DFT results

According to DFT-r2SCAN, a Ni-for-Ga substitution in gallium nitride (neutral charge state, spin magnetic moment 3 μ_B) has a displacement of Ni from the lattice site of 0.01 Å.
According to ωB97M-V//ωB97X-D3(BJ), the gas-phase dissociation PdI2⁻ → PdI + I⁻ (remark: not checked against measurements; unsure, as CCSD(T) disagrees) has a dissociation energy at 0 K of 2.47 eV.
According to r2SCAN+rVV10, MoCl5 adsorbed on a full inhibitor layer of isopropanol (bound by iPrOH → C3H7O* + ½ H2; 3.9 per nm²), less one molecule per cell, on bare molybdenum(110) (A = 1.54 nm² per cell) (remark: not checked against measurements; the inhibitors move aside, over an unknown barrier) has a molecular adsorption energy (negative if bound) of -5.46 eV.
According to r2SCAN+rVV10, the reaction Hf(NMe2)3* + F* → Hf vacancy + HfF(NMe2)3(g) at a top Hf atom (originally bonded to 5 F and 1 O) on non-crystalline HfO2 with 6.7 F atoms per square nanometre (surface area of 1.19 nm² per cell) (remark: not checked against measurements; one patch of a glass that a learned potential made; the surface is metastable, as it has a lower form) has a desorption energy of the etch product of 4.83 eV.
At the DFT-r2SCAN level, a Si dangling bond (backed by two N and one O) with As in place of the Si near the interface of SiO2 on Si3N4 (depth in a-Si3N4 = 0.7 Å, relative to interface 2) (remark: one site in one model; the glass itself may hold the carrier; the same calculation in HSE06 missed its lab check) shows a transition level above valence band of amorphous Si3N4 (-1/-2) of 2.93 eV.
At the ωB97M-V/SMD//B3LYP-D4 level, Si–O bond scission in Si(CH3)2F–OSiH3 (low-k SiCOH cluster model) by HF together with H3O⁺ in water (extra explicit H2O: 3, etchant: 1 mol/L, preassociated, pathway: direct, no adduct) (remark: this method missed its lab check) shows an electronic energy of the reactant complex relative to the separated reactants of -28.1 kJ/mol, an electronic energy of the transition state relative to the separated reactants (Si-F forms, Si-O breaks and 3 H transfers) of 21.5 kJ/mol and an electronic energy of the product complex relative to the separated reactants of -43.1 kJ/mol.
According to scalar-relativistic r2SCAN, an isolated Xe⁰–Hf⁰ atom pair (pair potential normalized to the Coulomb repulsion of the bare nuclei, lowest electronic state obtained) (remark: not checked against measurements; lacks spin-orbit coupling, which matters here) has a screening function (1.2 Å apart) of 0.00296, a screening function (1.3 Å apart) of 0.00222, a screening function (1.4 Å apart) of 0.00166, a screening function (1.5 Å apart) of 0.00123, a screening function (1.6 Å apart) of 0.000920 and a screening function (1.8 Å apart) of 0.000512.
According to rev-vdW-DF2, iPr-amd adsorbed on Cu(111) (iPr-amd: N,N'-diisopropylacetamidinate) has a net Bader charge on the adsorbate of -0.44 e, a work function change on adsorption (one adsorbate per 1.41 nm²) of -0.89 eV and a highest harmonic wavenumber of the adsorbate of 3113 cm-1.
According to r2SCAN ΔSCF on r2SCAN+rVV10 geometries, a surface Ti atom (bonded to 5 N, and to Cl of the adsorbate; level with the adsorbate-free surface's top heavy atom; one of 4 alike) beside intact adsorbed MoCl5 on pristine TiN (100) facet (adsorption density 0.86 nm⁻²) (remark: its lab check passed, but had no case like this; may be in another magnetic state; may include a change of magnetic state) has a core-level Ti 2p3/2 binding-energy shift (relative to the substrate's own line) of -0.64 eV and a final-state (screening) part of the Ti 2p3/2 shift (relative to the substrate's own line) of -1.04 eV.
At the transition-state theory on optB88-vdW//r2SCAN+rVV10 level, the reaction Ru(tmm)(CO)3 → Ru(tmm)(CO)2* + CO (Ru(tmm)(CO)3 = tricarbonyl(trimethylenemethane)ruthenium) at a full inhibitor layer of benzoic acid (bound by PhCOOH + OH* → C7H5O2* + H2O; 0.7 per nm²) on methylated a-SiO2 (SiOCH model) with 2.8 Si-CH3 and 1.4 OH per nm² (supercell area 1.45 nm², p_gas = 10 Pa) (remark: not checked against measurements; one patch of a glass that a learned potential made; the slab may have a lower form; with estimated vibrations) shows a Arrhenius activation energy of the reaction from the adsorbed state (250 °C) of 1.59 eV, a log10 of the rate constant of the reaction from the adsorbed state in s⁻¹ (250 °C) of -2.2, a log10 of the reverse rate constant in s⁻¹ (250 °C) of 8.9, a Arrhenius activation energy of desorption of the gaseous product (250 °C) of 0.42 eV, a log10 of the rate constant of desorption of the gaseous product in s⁻¹ (250 °C) of 10.0 and a log10 of the reaction probability per collision (250 °C) of -13.2.
According to PBEsol on HSE06 geometries, Ge on Si's site next to interstitial C in diamond cubic Si (space group Fd-3m) (charge -1, spin 1/2, about Cs symmetry, nucleus: Si with 1 C at 1.80 Å and 3 Si at 2.32 to 2.44 Å, 2.72 Å from the atom with the most spin) has a net spin on the atom (in its Voronoi cell) of 0.020 electrons.
At the DFT (LDA) level, ZrO2:Si (antipolar Pbca, 6.25% of cation sites, adjacent cation planes ⊥ polar-phase b filled sequentially) (fully relaxed Zr30Si2O64 supercell) (remark: not checked against measurements) shows a shortest edge of the pseudocubic cell of 4.973 Å, a middle edge of the pseudocubic cell of 5.021 Å and a longest edge of the pseudocubic cell of 5.173 Å.